DFT results

formula & case & method & remark & binding energy (positive if bound) relative to a free CH3 radical (Fermi level at the VBM of Si0.75Ge0.25) [eV] & binding energy (positive if bound) relative to a free CH3 radical (Fermi level at mid-gap of Si0.75Ge0.25) [eV] & binding energy (positive if bound) relative to a free CH3 radical (Fermi level at the CBM of Si0.75Ge0.25) [eV] \\
\hline
O dangling bond (backed by one Si) with added CH3 near the interface of SiO2 on Si0.75Ge0.25(001) strained to Si & 5.4 Å into the amorphous SiO2 from interface 1 & HISS & one site in one model; the site was built around H, so may be tight; a lower structure may be missing; not checked against measurements & 3.99 & 3.41 & 2.82 \\